{"formula": "a-In-Zn-O (cation ratio In:Zn = 2:1)", "case": "O atom (of a hydroxyl; neighbours In at 2.18 Å (which has 5 O), In at 2.30 Å (6 O), In at 2.63 Å (6 O); H at 0.978 Å; 0.98 Å from the defect) at interstitial H (charge +1; as a hydroxyl; nearest metals Zn at 2.7 Å, In at 2.7 Å, In at 2.9 Å, Zn at 3.0 Å and In at 3.2 Å), smeared by 1 eV, energy axis anchored to the peak position measured for ZnO", "xc": "r2SCAN with a full core hole", "remark": "not checked against measurements; a learned potential made the glass", "oxygen K-edge photoabsorption cross section at peak 1 of 2 [Mb]": 1.25, "absolute height of the 2nd of 2 peaks in the oxygen K-edge absorption spectrum [Mb]": 1.01}
{"formula": "amorphous InGaZnO4 (cooled at 270 K/ps)", "case": "mean spectrum of 8 random O atoms, defect-free, quenched sample 7, 1 eV broadening, energy scale calibrated to ZnO's measured peak", "xc": "LAK with a full core hole on r2SCAN geometries", "remark": "not checked against measurements; a learned potential made the glass", "O K-edge XAS cross section at the maximum of the sole peak [Mb]": 0.94}
{"formula": "a-Ga-Zn-O (cation ratio Ga:Zn = 1:2)", "case": "O atom (neighbours Zn at 1.90 Å (which has 4 O), Ga at 1.97 Å (5 O), Zn at 2.02 Å (4 O), Zn at 2.24 Å (4 O)), pristine structure from quench run 2, 1 eV line broadening, absolute energy scale set by the measured peak of ZnO", "xc": "r2SCAN with a full core hole", "remark": "not checked against measurements; a learned potential made the glass", "oxygen K-edge photoabsorption cross section at peak 1 of 4 [Mb]": 1.24, "absolute height of the 2nd of 4 peaks in the oxygen K-edge absorption spectrum [Mb]": 0.73, "oxygen K-edge X-ray absorption cross section at peak 3 of 4 [Mb]": 0.49, "maximum cross-section of the 4th of 4 peaks in the O K-edge absorption spectrum [Mb]": 0.41}
{"formula": "amorphous In-Zn oxide (In:Zn = 5:1)", "case": "O atom (neighbours Zn at 1.91 Å (which has 4 O), In at 2.11 Å (6 O), In at 2.15 Å (6 O)), defect-free, quenched sample 5, rearranged to a lower form, 1 eV broadening, energy scale calibrated to ZnO's measured peak", "xc": "LAK with a full core hole on r2SCAN geometries", "remark": "not checked against measurements; a learned potential made the glass", "oxygen K-edge photoabsorption cross section at peak 1 of 3 [Mb]": 0.93, "absolute height of the 2nd of 3 peaks in the oxygen K-edge absorption spectrum [Mb]": 0.88, "oxygen K-edge X-ray absorption cross section at peak 3 of 3 [Mb]": 0.34}
{"formula": "a-In-Ga-O (cation ratio In:Ga = 2:1)", "case": "O atom (neighbours Ga at 1.93 Å (which has 5 O), In at 2.13 Å (5 O), In at 2.14 Å (5 O); 2.8 Å from the defect) at an O vacancy (charge 0; the missing O was bonded to 2 In and 1 Ga; nearest metals Ga at 1.7 Å, In at 1.9 Å, In at 2.4 Å, In at 3.0 Å and Ga at 3.1 Å), smeared by 1 eV, energy axis anchored to the peak position measured for ZnO", "xc": "r2SCAN with a full core hole", "remark": "not checked against measurements; a learned potential made the glass", "oxygen K-edge photoabsorption cross section at peak 1 of 4 [Mb]": 0.85, "absolute height of the 2nd of 4 peaks in the oxygen K-edge absorption spectrum [Mb]": 0.66, "oxygen K-edge X-ray absorption cross section at peak 3 of 4 [Mb]": 0.75, "maximum cross-section of the 4th of 4 peaks in the O K-edge absorption spectrum [Mb]": 0.45}